DFT results

We ran r2SCAN meta-GGA on monoclinic Pd6Pt2Bi (space group C2/m) and found that its formation energy from the elements is -0.1 eV per atom.
We ran r2SCAN meta-GGA on tetragonal TaCoGa5 (space group P4/mmm) and found that its formation energy from the elements is -0.1 eV per atom.
When monoclinic Sc4CuGa (space group Cm) is calculated with r2SCAN meta-GGA, the formation energy from the elements is -0.3 eV per atom.
When tetragonal Tb2Ge2O7 is calculated with r2SCAN meta-GGA, the formation energy from the elements is -2.9 eV per atom.